Computed values

Formula, Symmetry, Case, Theory, Remark, Result
GeSi₈C, R3m, "-4.5% [112̄0] uniaxial strain, lateral dimensions fixed", GFN1-xTB (tight binding), -, "density of states within about 0.2 eV of the Fermi level 0.082 states/eV per atom; energy relative to the unstrained cell 17.87 meV/atom; uniaxial stress, positive in tension -7.539 GPa"
B₄N₂PSb, Cm, -, rev-vdW-DF2, -, density of states within about 0.2 eV of the Fermi level 0.132 states/eV per atom
Nb₅Pd, P4/mmm, -, DFT-LDA, -, density of states within about 0.2 eV of the Fermi level 1.101 states/eV per atom
MnNi₅, Cmmm, -, DFT (PBEsol), -, density of states within about 0.2 eV of the Fermi level 1.177 states/eV per atom; spin polarisation near the Fermi level -20.14 %; largest spin moment on one atom 3.071 μB; magnetocrystalline anisotropy (positive for an easy axis) 0.013 meV/atom; magnetocrystalline anisotropy per volume (positive for an easy axis) 0.191 MJ/m³; orbital moment of the most magnetic element 0.012 μB
InTi2C, R-3m, -, DFT (PBEsol), -, density of states within about 0.2 eV of the Fermi level 0.349 states/eV per atom; mean Fermi velocity 4.181 10⁵ m/s
RuCo3CuAl3, P4mm, -, r2SCAN meta-GGA, -, density of states within about 0.2 eV of the Fermi level 0.522 states/eV per atom; spin polarisation near the Fermi level -36.12 %; largest spin moment on one atom 1.993 μB
VOCl, -, "sheet, +2.4% biaxial strain in its plane", DFT (PBEsol), -, "density of states within about 0.2 eV of the Fermi level 0.775 states/eV per atom; spin polarisation near the Fermi level 99.74 %; largest spin moment on one atom 1.803 μB; energy relative to the unstrained cell 11.20 meV/atom; mean in-plane stress, positive in tension 3.664 N/m"
Y₃RhAgPdGa₃, P6̄, [112̄0] axis strained uniaxially by -1.5%, r²SCAN+D3(BJ), -, "density of states within about 0.2 eV of the Fermi level 0.763 states/eV per atom; energy relative to the unstrained cell 0.951 meV/atom; uniaxial stress, positive in tension -1.079 GPa"
NpRh₂Ge₂, I4/mmm, -, TASK, -, density of states within about 0.2 eV of the Fermi level 0.876 states/eV per atom; spin polarisation near the Fermi level 59.18 %; largest spin moment on one atom 4.084 μB
InAl3N2As2, Cmm2, -, HSEsol, -, density of states within about 0.2 eV of the Fermi level 0.177 states/eV per atom
NbS, P4/nmm, -, r2SCAN meta-GGA, -, density of states within about 0.2 eV of the Fermi level 0.647 states/eV per atom; shear modulus (Hill average) 60.40 GPa; Young's modulus (Hill average) 154.5 GPa; elastic constant C11 253.1 GPa; elastic constant C12 113.0 GPa; elastic constant C13 77.94 GPa
WRu₃CoSi₅, P4mm, (001)-plane biaxial strain: +1.2%, r2SCAN meta-GGA, -, "density of states within about 0.2 eV of the Fermi level 0.453 states/eV per atom; energy relative to the unstrained cell 4.628 meV/atom; mean in-plane stress, positive in tension 5.268 GPa"
NpTe2, P4/nmm, -, WC, -, density of states within about 0.2 eV of the Fermi level 2.433 states/eV per atom; spin polarisation near the Fermi level 92.74 %; largest spin moment on one atom 3.756 μB
FeCu₂Pt₂Pd₄, Imm2, -, r2SCAN meta-GGA, -, density of states within about 0.2 eV of the Fermi level 0.555 states/eV per atom; spin polarisation near the Fermi level -19.42 %; largest spin moment on one atom 3.419 μB
VRu3, Pm-3m, -, GW (G0W0 from PBEsol), -, density of states within about 0.2 eV of the Fermi level 1.099 states/eV per atom; mean Fermi velocity 4.431 10⁵ m/s
NbMoS₄, R3m, +4.5% shear deformation between [112̄0] and [11̄00], HSE06+D3(BJ), -, density of states within about 0.2 eV of the Fermi level 0.328 states/eV per atom; energy relative to the unstrained cell 8.529 meV/atom; shear stress 3.721 GPa
ScNbCN, P6̄m2, -, r2SCAN meta-GGA, -, density of states within about 0.2 eV of the Fermi level 0.337 states/eV per atom
ZrSi2, Cmcm, +2.25% uniaxial strain along [100], TPSS, "doubtful: the k-mesh, or the interpolation on it, may be too coarse", density of states within about 0.2 eV of the Fermi level 0.262 states/eV per atom
Mg3Ag4Al, I4/mmm, on the lattice of Mg3Pd4Al, SG4, -, density of states within about 0.2 eV of the Fermi level 0.211 states/eV per atom
Hf₃Zr₂In₃, Immm, in the unit cell of Hf₃Ti₂In₃, DFT (PBEsol), -, density of states within about 0.2 eV of the Fermi level 0.788 states/eV per atom; shear modulus (Hill average) 53.29 GPa; Young's modulus (Hill average) 142.1 GPa; Poisson's ratio (Hill average) 0.334; longitudinal speed of sound in a polycrystal 4.383 km/s; transverse speed of sound in a polycrystal 2.191 km/s
Hf2Pd3Au4, C2/m, +0.8% uniaxial strain along [010], DFT (PBEsol), -, "density of states within about 0.2 eV of the Fermi level 0.321 states/eV per atom; energy relative to the unstrained cell 0.407 meV/atom; uniaxial stress, positive in tension 0.901 GPa"
CaCu₂In, R3̄m, -, DFT (PBEsol), -, density of states within about 0.2 eV of the Fermi level 0.411 states/eV per atom; mean Fermi velocity 7.581 10⁵ m/s; shear modulus (Hill average) 27.02 GPa; Young's modulus (Hill average) 68.70 GPa; elastic constant C11 140.4 GPa; elastic constant C12 67.81 GPa
Pd₇Al₃, C2/m, (010)-plane biaxial strain: -0.8%, HSE06 hybrid DFT, -, "density of states within about 0.2 eV of the Fermi level 0.227 states/eV per atom; energy relative to the unstrained cell 1.304 meV/atom; mean in-plane stress, positive in tension -1.771 GPa"
merenskyite (PdTe₂), -, +0.75% shear deformation between [0001] and [11̄00], DFT (PBEsol), -, density of states within about 0.2 eV of the Fermi level 0.495 states/eV per atom; energy relative to the unstrained cell 0.056 meV/atom; shear stress 0.158 GPa